Calculated properties

According to r2SCAN, LiY6Mg22 in R3m has a compression modulus of 42 GPa. According to r2SCAN, tetragonal K2TaNbO6 (201) in P4/mmm, #123 has a surface energy of 1.12 J m⁻². At the r2SCAN level, trigonal Co4Al5Si in P3m1, #156 shows a D_calc of 5.08 g cm⁻³, a ΔE vs. competing phases of 96 meV per atom, an atomisation energy per atom of 4.54 eV/atom and a density of states at the Fermi level of 0.67 per eV per atom. According to RPA, on RPBE's structures, trigonal Nb2C (0001) in P-3m1, #164 (sites: 2) has a ΔE_ads of CO at the RPA level of -2.17 eV. At the r2SCAN level, monoclinic Ag2AlTe3 (021) in Cc, #9 (remark: perhaps lowered by a distortion) shows a surface energy of 0.28 J m⁻². At the r2SCAN level, reidite (ZrSiO4) in I41/a shows a D_calc of 5.15 g cm⁻³, a ΔE vs. competing phases of 69 meV per atom and an atomisation energy per atom of 6.95 eV/atom. Experimentally, ZrSiO4 (I41/a) has a density of 5.19 g/cm³ (scheelite type). According to r2SCAN, orthorhombic GdCuMg14Se16 in Fmm2, #42 (remark: the magnetic order is undecided) has a highest magnetic moment on any atom of 6.97 μ_B, a μ0M of 0.12 T and a ferromagnetic stabilization energy relative to the lowest competing magnetic order of -0.4 meV per magnetic atom. At the G0W0 from r2SCAN (with r2SCAN's spin-orbit coupling added) level, Sc4Zr3O12 in P-1 shows a calculated G0W0+SOC direct band gap of 6.43 eV and a calculated ΔEg (direct minus fundamental, SOC-corrected G0W0) of 0.03 eV. According to r2SCAN, the (001) surface of Ca39RuO40 in P4/m has a surface energy of 0.78 J m⁻². According to r2SCAN, hexagonal Tc3Co in P63/mmc, #194 (remark: the magnetic order is undecided) has a total magnetic moment per atom of 0.15 μB/atom. According to r2SCAN, cubic ScRu2Al (210) in Fm-3m, #225 has a vacuum work function of 4.06 eV. At the r2SCAN level, monoclinic Lu3Y3NiCuGe4 in P2/c, #13 shows a shear modulus G of 47 GPa and a modulus of elasticity of 119 GPa. At the r2SCAN level, B1 MgO shows a calculated energy gap of 5.73 eV. As measured, MgO (Fm-3m) has a band gap of 7.5 eV (cubic). At the r2SCAN level, cubic K2DyReO6 (210) in Fm-3m, #225 shows a surface energy of 1.03 J m⁻². At the r2SCAN level, Ti2O3F2 in Cmmm shows a cell volume per atom of 12.7 Å^3/atom. At the r2SCAN level, ZrCoAl5 in P4/mmm shows a shear modulus G of 88 GPa and a modulus of elasticity of 212 GPa. According to r2SCAN+rVV10, tetragonal Ta2O5 in I4/mmm, #139 has a compression modulus of 86 GPa. According to RPBE, cubic WPd12 (110) in Im-3, #204 (remark: on the second side of (110), C next to Pd, O to Pd and W) has an Ea(CO2(g) dissociative adsorption, RPBE) of 1.17 eV, a final-state energy EFS for CO2 dissociation (adjacent fragments, RPBE) of 0.00 eV and a DFT-RPBE transition state energy for dissociative chemisorption of CO2 of 1.12 eV. At the r2SCAN+rVV10 level, trigonal BiCu6Mg4SbO12 in P-31m, #162 shows a D_calc of 5.76 g cm⁻³, a ΔE vs. competing phases of 57 meV per atom and an atomisation energy per atom of 4.61 eV/atom. At the r2SCAN level, H_i in cubic Yb6Cu22Al in Fm-3m, #225 shows a binding energy Eb of one inserted H atom of 1.05 eV, a ΔV_rel(H_i) of -3.4 Å^3 and a net spin moment change of the simulation cell after inserting one hydrogen atom of 0.00 μ_B. According to r2SCAN, triclinic Ca5Zn7Mo6O30 in P1, #1 has an energy of the self-trapped electron level below the conduction band edge of 1.79 eV, an EST (electron) of 0.84 eV and an EST (electron localised on a metal or metalloid) of 0.84 eV. At the r2SCAN+rVV10 level, tetragonal Hg2CdZn2Be3Te8 (001) in P-4, #81 shows a surface energy of 0.56 J m⁻². According to r2SCAN, orthorhombic Zr2MoBN2 in Cmcm, #63 has a cell volume per atom of 11.5 Å^3/atom. At the PBEsol level, the (101) surface of Be2BPN4 in I-4 (remark: may be polar) shows a surface energy of 3.11 J m⁻². According to r2SCAN+D4, monoclinic AlMo3Si2(NH)2(OH)N6 (010) in Cm, #8 has an IP of 4.86 eV. At the r2SCAN level, InAl2N3 in Cc shows a cell volume per atom of 11.9 Å^3/atom. At the r2SCAN level, orthorhombic Cr2B9P13 (010) in Amm2, #38 shows an IP of 5.27 eV. According to r2SCAN, monoclinic NaY14Ga3S12 (010) in Cm, #8 (remark: on the NaY4GaS4 side of (010), N next to Y, H to Ga and Y) has a ΔE‡_diss(NH3*, r²SCAN) of 0.84 eV, a r2SCAN transition-state energy for NH3 dissociation of -0.13 eV and a final-state energy for NH3 dissociation onto adjacent sites (r2SCAN) of -1.13 eV. At the r2SCAN level, the (10-10) surface of Co3GeSi2 in P6/mmm (no spin) shows a surface energy of 1.92 J m⁻². According to r2SCAN, tetragonal SnGe2Si (100) in I-42d, #122 has an IP of 5.02 eV. At the r2SCAN+rVV10 level, orthorhombic HgTa2S4 in Pmm2, #25 shows a D_calc of 7.51 g cm⁻³, a ΔE vs. competing phases of 61 meV per atom, an atomisation energy per atom of 5.23 eV/atom and a density of states at the Fermi level of 0.34 per eV per atom. According to r2SCAN, monoclinic Sr2Ca2NiFeMo2O12 in P21/c, #14 has a shear modulus G of 73 GPa and a modulus of elasticity of 191 GPa.